Q: What does HSE06 give for CaAgCoF6 (Cc)?
A: The theoretical least direct gap is 2.17 eV.